DFT results

Q: What does detailed balance with unit sticking on optB88-vdW//rev-vdW-DF2 give for HCOOH(ads) on Mo(111) (remark: the same calculation in rev-vdW-DF2 missed its lab check on binding energies)?
A: The log10 of the desorption rate constant in s⁻¹ at 200 °C is -1.5, the log10 of the desorption rate constant in s⁻¹ at 300 °C is 1.7 and the log10 of the desorption rate constant in s⁻¹ at 400 °C is 3.9.

Task: estimate the detailed balance with unit sticking on optB88-vdW//rev-vdW-DF2 result for CH<sub>3</sub>C(CH<sub>2</sub>)OH on MnP-type RhSi(011), Si-terminated, in the b < a < c axis setting (remark: the same calculation in rev-vdW-DF2 missed its lab check on binding energies).
Answer: log10 of the desorption rate constant in s⁻¹ at 200 °C 5.6, log10 of the desorption rate constant in s⁻¹ at 300 °C 7.5 and log10 of the desorption rate constant in s⁻¹ at 400 °C 8.9

Task: estimate the detailed balance with unit sticking on optB88-vdW//rev-vdW-DF2 result for C2H6 adsorbed on Pt(111) (remark: the same calculation in rev-vdW-DF2 missed its lab check on binding energies).
Answer: log10 of the desorption rate constant in s⁻¹ at 200 °C 10.6, log10 of the desorption rate constant in s⁻¹ at 300 °C 11.1 and log10 of the desorption rate constant in s⁻¹ at 400 °C 11.5

Q: What does detailed balance with unit sticking on optB88-vdW//rev-vdW-DF2 give for CH3CCH adsorbed on Ni-terminated δ-Ni2Si(100) (axes b < a < c) (remark: the same calculation in rev-vdW-DF2 missed its lab check on binding energies)?
A: The log10 of the desorption rate constant in s⁻¹ at 200 °C is -2.1, the log10 of the desorption rate constant in s⁻¹ at 300 °C is 1.2 and the log10 of the desorption rate constant in s⁻¹ at 400 °C is 3.5.

Task: estimate the detailed balance with unit sticking on rev-vdW-DF2 result for SiH3OC(CH3)(CHC(CH3)(O)) adsorbed on Ru/Si-terminated CsCl-type RuSi(110) (remark: this method missed its lab check on binding energies; a lower, chelated state may have been missed).
Answer: log10 of the desorption rate constant in s⁻¹ at 200 °C -3.2, log10 of the desorption rate constant in s⁻¹ at 300 °C 0.9 and log10 of the desorption rate constant in s⁻¹ at 400 °C 3.8

Q: What does detailed balance with unit sticking on rev-vdW-DF2 give for CH3Br adsorbed on Si-terminated tetragonal WSi2(112) (remark: this method missed its lab check on binding energies)?
A: The log10 of the desorption rate constant in s⁻¹ at 200 °C is 10.6, the log10 of the desorption rate constant in s⁻¹ at 300 °C is 11.2 and the log10 of the desorption rate constant in s⁻¹ at 400 °C is 11.6.

Task: estimate the detailed balance with unit sticking on rev-vdW-DF2 result for cyclo[CH2CH2CH2CH2CH2CH2CHCH] adsorbed on Rh(111) (remark: this method missed its lab check on binding energies).
Answer: log10 of the desorption rate constant in s⁻¹ at 200 °C 0.2, log10 of the desorption rate constant in s⁻¹ at 300 °C 3.3 and log10 of the desorption rate constant in s⁻¹ at 400 °C 5.4

Q: What does detailed balance with unit sticking on RPBE//rev-vdW-DF2 give for MeCpH adsorbed on Ir(211) (MeCpH: 1-methylcyclopentadiene) (remark: the same calculation in rev-vdW-DF2 missed its lab check on binding energies)?
A: The log10 of the desorption rate constant in s⁻¹ at 200 °C is -1.0, the log10 of the desorption rate constant in s⁻¹ at 300 °C is 2.4 and the log10 of the desorption rate constant in s⁻¹ at 400 °C is 4.8.